DFT results

| Formula | System | Functional | Remark | Result |
|---|---|---|---|---|
| amorphous multicomponent oxide with In, Ga and Zn cations in a mole ratio of 1:3:2 | O atom (bonded to 2 Ga and 1 Zn; 3.50 Å from the defect) at interstitial H (charge +1; as a hydroxyl; nearest metals Ga at 2.4 Å, Zn at 2.5 Å, Zn at 2.8 Å, Zn at 2.9 Å and Zn at 2.9 Å) | r2SCAN | such values missed their lab check; a learned potential made the glass | NQCC C_Q for ¹⁷O 4.04 MHz; η (EFG) 0.86 |
| amorphous multicomponent oxide with In, Ga and Zn cations in a mole ratio of 1:2:1 | O atom (bonded to 2 In and 2 Ga at 1.88 to 2.41 Å), melt-quench model no. 2, without defects | LAK on r²SCAN geometries | such values missed their lab check; a learned potential made the glass | NQCC C_Q for ¹⁷O 3.36 MHz |